First-principles data

Task: estimate the PBEsol result for monoclinic Ti2Mo9Cu (C2/m, No. 12) ([100], [001] shear strain component = +2.25%).
Answer: DOS near EF (about ±0.4 eV) 0.737 states/eV per atom and E(ε) − E(0) 2.112 meV/atom

Q: What does PBE give for Ti4Co7Si6 (Im-3m)?
A: The DOS near EF (about ±0.4 eV) is 0.456 states/eV per atom.

Task: estimate the PBEsol result for orthorhombic NbVW2Ge4Si4 (Pmmm, No. 47).
Answer: DOS near EF (about ±0.4 eV) 0.321 states/eV per atom

Task: estimate the PBE+D3(BJ) result for trigonal ordered ReS0.75Se1.25 (P3m1, No. 156).
Answer: DOS near EF (about ±0.4 eV) 0.677 states/eV per atom

Task: estimate the PBE result for tetragonal IrMn (P4/mmm, No. 123).
Answer: DOS near EF (about ±0.4 eV) 0.980 states/eV per atom and max. atomic spin moment ms 2.133 Bohr magnetons

Task: estimate the r2SCAN result for Pt3Pd4NiSi8 (Pm) (+1.5% uniaxial strain along [100]).
Answer: DOS near EF (about ±0.4 eV) 0.240 states/eV per atom

Task: estimate the LDA result for tetragonal Rb4FeSbCl12 (P4/mmm, No. 123).
Answer: DOS near EF (about ±0.4 eV) 0.274 states/eV per atom, near-EF spin polarization 16.58 % and max. atomic spin moment ms 3.858 Bohr magnetons

Q: What does SCAN give for monoclinic NbWO4 (P21/c, No. 14) (at a pressure of 2 GPa)?
A: The DOS near EF (about ±0.4 eV) is 0.898 states/eV per atom.